DFT results

According to r2SCAN+rVV10, the ligand transfer Cl* + Al(CH3)3 → CH3* + AlCl(CH3)2, which hands CH3 to a top Ga atom (originally bonded to 3 N and 2 Cl) on GaN(0001) with Cl at three quarters of a monolayer relative to the top Ga layer (1.05 nm^2 surface supercell) (remark: other bonds change too; the polar slab has an unscreened field) has a C-Ga distance of the newly formed bond in the product of 1.95 Å.